Simulation summary

[DFT (r2SCAN)] Ba2SbAsO6 in Cm: mean bond length between the As site and its 6 nearest neighbours = 2.234 Å
[DFT (PBEsol)] Na2YAsO4 in P2/m: mean bond length between the As site and its 6 nearest neighbours = 2.215 Å
[DFT (r2SCAN)] La8As2Te4SeS in C2/m: mean bond length between the As site and its 6 nearest neighbours = 3.024 Å
[r2SCAN+D3(BJ)] As2Sb2S3Te3 in P2/m: mean bond length between the As site and its 6 nearest neighbours = 2.758 Å
[DFT (r2SCAN)] As2Sb2Se3Te3 in Pm: mean bond length between the As site and its 6 nearest neighbours = 2.953 Å
[DFT (r2SCAN)] As3Se2S2 in C2/m: mean bond length between the As site and its 6 nearest neighbours = 2.734 Å
[r2SCAN+D3(BJ)] AsCl5 in P21/c: mean bond length between the As site and its 6 nearest neighbours = 2.398 Å